Calculated properties

According to r2SCAN on HSE06 geometries, Mg on Si's site in 3C-SiC (F-43m) (3C polytype, charge 0, spin 1, about C3v symmetry) (remark: such values missed their lab check; not corrected for spin contamination) has a zero-field splitting D (spin-spin part only) of 1589 MHz and a size of the zero-field splitting E (spin-spin part only) of 0.00 MHz. At the PBEsol on HSE06 geometries level, Cd(C) in C (carbon) (Fd3̄m) (charge 0, spin 1, about C3v symmetry) (remark: such values missed their lab check; not corrected for spin contamination) shows a zero-field splitting D (spin-spin part only) of 1706 MHz and a size of the zero-field splitting E (spin-spin part only) of 0.00 MHz.